Q: What does BEEF-vdW on rescaled rev-vdW-DF2 geometries give for subsurface interstitial B under the Si-terminated ZrSi2(021) surface (axes c < a < b, 1.6 B atoms/nm², most stable site 2.58 to 5.16 Å deep) (remark: the same calculation in rev-vdW-DF2 missed its lab check on pure metals; metastable, as a structure with a displaced host atom lies lower)?
A: The absorption energy of B relative to BH₃(g) − 3/2 H₂(g) (negative = exothermic) is 0.90 eV and the relative energy (on-surface boron taken as zero) is 1.49 eV.

Q: What does rev-vdW-DF2 give for an interstitial S atom beneath the TaSi₂(10-12) surface with Si termination (1.0 S nm⁻², minimum-energy subsurface site no deeper than 2.15 Å) (remark: this method missed its lab check on pure metals; a host atom moved far off its site; metastable, as a structure with a displaced host atom lies over 1 eV lower)?
A: The S absorption energy relative to H₂S(g) − H₂(g) (negative if exothermic) is 3.10 eV and the relative energy (on-surface sulfur taken as zero) is 5.35 eV.

Q: What does BEEF-vdW on rescaled rev-vdW-DF2 geometries give for subsurface interstitial Cl under the Al-terminated γ-TiAl(110) surface (indices of the four-atom cell, 1.5 Cl atoms/nm², most stable site up to 2.15 Å deep) (remark: the same calculation in rev-vdW-DF2 missed its lab check on pure metals; metastable, as a structure with a displaced host atom lies lower)?
A: The formation energy of absorbed chlorine from HCl(g) with ½ H₂(g) as byproduct (negative means exothermic) is 2.90 eV and the relative energy (on-surface chlorine taken as zero) is 4.22 eV.

Task: estimate the RPBE on rescaled rev-vdW-DF2 geometries result for subsurface B (interstitial) at stepped Ru(10-15) (1.0 B atoms/nm², lowest-energy site 2.15–4.3 Å below the surface) (remark: the same calculation in rev-vdW-DF2 missed its lab check on pure metals).
Answer: absorption energy of B relative to BH₃(g) − 3/2 H₂(g) (negative = exothermic) 0.01 eV and relative energy (on-surface boron taken as zero) 1.60 eV

Task: estimate the RPBE on rescaled rev-vdW-DF2 geometries result for Nb(110) with subsurface interstitial B (1.6 B atoms/nm², lowest-energy site 2.15–4.3 Å below the surface) (remark: the same calculation in rev-vdW-DF2 missed its lab check on pure metals).
Answer: absorption energy of B relative to BH₃(g) − 3/2 H₂(g) (negative = exothermic) -0.76 eV and relative energy (on-surface boron taken as zero) -0.03 eV

Q: What does BEEF-vdW on rescaled rev-vdW-DF2 geometries give for an interstitial F atom beneath the NiAl(100) surface with Al termination (1.5 F atoms/nm², lowest-energy site 2.15–4.3 Å below the surface) (remark: the same calculation in rev-vdW-DF2 missed its lab check on pure metals; the clean slab may be magnetic)?
A: The formation energy of absorbed fluorine from HF(g) with ½ H₂(g) as byproduct (negative means exothermic) is 2.74 eV.

Task: estimate the BEEF-vdW on rescaled rev-vdW-DF2 geometries result for Ti(0001) with subsurface interstitial S (1.9 S atoms/nm², lowest-energy site 2.15–4.3 Å below the surface) (remark: the same calculation in rev-vdW-DF2 missed its lab check on pure metals; magnetic, but relaxed without spin).
Answer: S absorption energy relative to H₂S(g) − H₂(g) (negative if exothermic) -1.97 eV and relative energy (on-surface sulfur taken as zero) 1.35 eV

Task: estimate the r²SCAN+rVV10 on rescaled rev-vdW-DF2 geometries result for interstitial chlorine in the subsurface region of TiN(100) (1.4 Cl atoms/nm², lowest-energy site 2.15–4.3 Å below the surface) (remark: the same calculation in rev-vdW-DF2 missed its lab check on pure metals).
Answer: formation energy of absorbed chlorine from HCl(g) with ½ H₂(g) as byproduct (negative means exothermic) 10.63 eV and relative energy (on-surface chlorine taken as zero) 12.46 eV

Q: What does RPBE on rescaled rev-vdW-DF2 geometries give for subsurface H (interstitial) at stepped Rh(211) (1.4 H atoms/nm², lowest-energy site 2.15–4.3 Å below the surface)?
A: The ΔE_abs for ½ H₂(g) → H(abs) (exothermic negative) is 0.41 eV.

Task: estimate the r²SCAN+rVV10 on rescaled rev-vdW-DF2 geometries result for Mo(111) with subsurface interstitial H (1.9 H nm⁻², minimum-energy subsurface site no deeper than 2.15 Å) (remark: the same calculation in rev-vdW-DF2 missed its lab check on pure metals).
Answer: ΔE_abs for ½ H₂(g) → H(abs) (exothermic negative) 0.45 eV and relative energy (on-surface hydrogen taken as zero) 1.15 eV

Task: estimate the r²SCAN+rVV10 on rescaled rev-vdW-DF2 geometries result for subsurface P interstitial at the Si-terminated (112) surface of tetragonal WSi₂ (1.2 P nm⁻², minimum-energy subsurface site no deeper than 2.15 Å) (remark: the same calculation in rev-vdW-DF2 missed its lab check on pure metals; a host atom moved far off its site; metastable, as a structure with a displaced host atom lies over 1 eV lower).
Answer: absorption energy of P relative to PH₃(g) − 3/2 H₂(g) (negative = exothermic) 3.96 eV and relative energy (on-surface phosphorus taken as zero) 4.99 eV

Q: What does BEEF-vdW on rescaled rev-vdW-DF2 geometries give for subsurface N interstitial in Si/Ti-terminated C54-TiSi₂(131) (a < b < c convention, 1.4 N nm⁻², most stable subsurface site at a depth of 2.15–4.3 Å) (remark: the same calculation in rev-vdW-DF2 missed its lab check on pure metals)?
A: The absorption energy of N relative to NH₃(g) − 3/2 H₂(g) (negative = exothermic) is 1.50 eV and the relative energy (on-surface nitrogen taken as zero) is 2.15 eV.